Calculated properties

2H-MoSe2 (P63/mmc), interstitial N by HSE06 -> shortest N–Se bond length, q = 0 1.85 Å, shortest N–Se bond length, q = -1 1.85 Å
alpha-arsenic triselenide, N_i by HSE06 -> shortest N–Se bond length, q = -1 1.85 Å